Calculated properties

Crystal & Space group & Theory & Remark & Formation energy [eV per atom] & measured \\
\hline
Sn5Si3 & P-43m & r2SCAN meta-GGA & - & 0.14 & - \\
Pd2GeSi & Pmc2_1 & DFT (PBE) & doubtful: it includes the strain energy of another functional's geometry & -0.42 & - \\
η2-AlCu & - & r2SCAN meta-GGA & doubtful: it includes the strain energy of another functional's geometry & -0.24 & formation enthalpy -9.8 kcal/mol (298 K) \\
SnGeS3Se & C2/m & DFT (PBEsol) & - & -0.31 & - \\
WSSe & P-3m1 & PET-OMat-S+D3(BJ) (machine-learned potential) & - & -0.75 & - \\
YSc5N6 & C2/m & SCAN & doubtful: it includes the strain energy of another functional's geometry & -2.16 & - \\
CoNiGe2Si2 & R3m & DFT (PBE) & doubtful: it includes the strain energy of another functional's geometry & -0.25 & - \\
Sn3Si5 & Amm2 & r2SCAN+rVV10 & doubtful: it includes the strain energy of another functional's geometry & 0.16 & - \\
Nb2MoWS4Se4 & Pm & r2SCAN+D3(BJ) & - & -0.98 & - \\
TiGe2O6 & C222 & DFT (PBEsol) & - & -2.12 & - \\
TiCoNi2Al2 & Amm2 & DFT (PBEsol) & - & -0.48 & - \\
CaHF & F-43m & DFT (PBEsol) & - & -2.25 & - \\